Computed values

ωB97M-V//r2SCAN+rVV10 predicts that the reaction [C6H5N]H* + Y(MeCp)3 → [C6H5N]Y(MeCp)2* + MeCpH (Y(MeCp)3 = tris(methylcyclopentadienyl)yttrium) at a full inhibitor layer of aniline (bound by aniline + OH* → C6H6N* + H2O; 4.2 per nm²), less one molecule per cell, on amorphous HfO2 with 6.7 OH per nm² (1.19 nm² cell) (remark: not checked against measurements; an unconfirmed saddle; one patch of a glass that a learned potential made) has a transition-state energy relative to the separated reactants of 1.31 eV and an energy barrier with respect to the adsorbed state of 2.47 eV.